Simulation summary

[rev-vdW-DF2] 180°-twisted PtSe2 bilayer with AbC CbA stacking, +2% in-plane biaxial strain, sites labeled bottom to top, uppercase for anions and lowercase for cations (remark: not checked against measurements; sensitive to the choice of valence shells): total energy minus that of the AbC AcB-stacked structure = 147.02 meV per unit cell, perpendicular distance between facing atomic planes of neighbouring layers = 3.728 Å
[r2SCAN+rVV10] antiparallel bilayer of HfS2 with its upper layer shifted 5/12 of the cell's long diagonal from AbC CbA stacking, at +2% biaxial strain, sites lettered from the bottom, anions in capitals, AbC AcB is at 1/3 (remark: not checked against measurements): total energy minus that of the AbC AcB-stacked structure = 7.03 meV per unit cell, perpendicular distance between facing atomic planes of neighbouring layers = 3.143 Å, electrostatic potential difference (vacuum above minus vacuum below) = 11.6 mV
[r2SCAN+rVV10] 180°-twisted HfSe2 bilayer with AbC CbA stacking, +2% in-plane biaxial strain, sites labeled bottom to top, uppercase for anions and lowercase for cations (remark: not checked against measurements): total energy minus that of the AbC AcB-stacked structure = 69.15 meV per unit cell, perpendicular distance between facing atomic planes of neighbouring layers = 3.759 Å
[rev-vdW-DF2] antiparallel (AP) bilayer PtS2 at 50% of the sliding displacement from AbC/AcB to AbC/BaC, site order: bottom to top, uppercase = anion (remark: not checked against measurements; sensitive to the choice of valence shells): total energy minus that of the AbC AcB-stacked structure = 25.22 meV per unit cell, perpendicular distance between facing atomic planes of neighbouring layers = 2.942 Å